First-principles data

r2SCAN ΔSCF on r2SCAN+rVV10 geometries gives a C atom (in C2H5Zn; bonded to 2 H, C and Zn) of reacted ZnEt2 (split into C2H5Zn (on Ir) and C2H5 (on Ir)) on pristine Ir(111) (coverage 0.98 per nm²) (remark: its lab check passed, but had no case like this; other products may be lower) a core-level C 1s binding energy (from the Fermi level, calibrated to one measured line) of 282.72 eV.
HSE06 hybrid DFT predicts that a vacancy of O in HfSiO4 (I41/amd) (in its lowest form at each charge) (remark: the spin is unsure; not checked against measurements) has a change in formation energy at a hydrostatic volume change of -1.5% (charge -2, Fermi level at the valence band top) of 17 meV, a change in formation energy at a hydrostatic volume change of +1.5% (charge -2, Fermi level at the valence band top) of -45 meV, a change in formation energy at -2% biaxial strain in the (001) plane (charge -2, Fermi level at the valence band top) of -155 meV, a change in formation energy at +2% biaxial strain in the (001) plane (charge -2, Fermi level at the valence band top) of 2 meV, a change in formation energy at -1% strain under uniaxial stress along [100] in the most favourable orientation (charge -2, Fermi level at the valence band top) of -46 meV and a change in formation energy at +1% strain under uniaxial stress along [100] in the most favourable orientation (charge -2, Fermi level at the valence band top) of 1 meV.
r2SCAN meta-GGA gives AlScAg2 (Fm-3m, no. 225) (r2SCAN structure) a ballistic conductance per area (across the (001) plane) of 0.505 ×10¹⁵ S/m², a ballistic conductance per area (across the (110) plane) of 0.521 ×10¹⁵ S/m² and a ballistic conductance per area (across the (111) plane) of 0.557 ×10¹⁵ S/m².
r2SCAN-D4//ωB97X-D3(BJ) predicts that gaseous Nb(SH)5 (name: pentakis(sulfanyl)niobium) (remark: not checked against measurements) has a vertical ionization energy of 8.73 eV, an adiabatic ionization energy (the cation is rearranged) of 8.39 eV, a vertical electron affinity of 2.00 eV, an adiabatic electron affinity of 2.82 eV and an anion vertical detachment energy of 3.16 eV.
r2SCAN with spin–orbit coupling + Boltzmann transport with a constant mean free path gives Cu6Sr2P5 (I4/mmm, no. 139) (r2SCAN structure) (remark: the same calculation in r2SCAN missed its lab check) an apparent carrier density from the size of the mean Hall coefficient at 295 K of 0.540 ×10²² cm⁻³ and a Hall mobility at 295 K per nm of mean free path of 3.74 cm²/(V s).
transition-state theory on rev-vdW-DF2//r2SCAN+rVV10 predicts that the reaction C5H13O2Si* + H2 → C5H14O2Si + H* at a full inhibitor layer of trimethoxy(propyl)silane (bound by Si(nPr)(OMe)3 → SiC5H13O2* + CH2O* + ½ H2; 2.0 per nm²) on bare W(110) surface (1.48 nm² cell, gas at 10 Pa) (remark: r2SCAN+rVV10 missed its lab check on layers' densities and losses; the reference surface relaxed to a lower form) has a Arrhenius activation energy of desorption of the gaseous product (250 °C) of 1.24 eV and a log10 of the rate constant of desorption of the gaseous product in s⁻¹ (250 °C) of 9.6.
LAK on r2SCAN geometries gives an O atom (bonded to 3 In; 2.59 Å from the defect) at an O vacancy (charge +2; the missing O was bonded to 3 In and 1 Ga; nearest metals In at 2.2 Å, In at 2.4 Å, Ga at 2.6 Å, In at 2.8 Å and In at 3.8 Å) in In-Ga-Zn oxide (amorphous, 4:1:1 metal atomic ratio) (remark: such values missed their lab check; a learned potential made the glass; the sign means little, as η is near 1) a quadrupole coupling C_Q of ¹⁷O of -4.43 MHz.
LAK on r2SCAN geometries predicts that an O atom (bonded to 2 In and 2 Zn; 3.63 Å from the defect) at an O vacancy (charge 0; the missing O was bonded to 1 In and 3 Zn; nearest metals Zn at 1.4 Å, Zn at 1.8 Å, Zn at 1.9 Å, In at 2.3 Å and Zn at 3.0 Å) in In-Zn-O in the amorphous phase (In:Zn at. ratio 1:1) (remark: such values missed their lab check; a learned potential made the glass) has a quadrupole coupling C_Q of ¹⁷O of 2.17 MHz.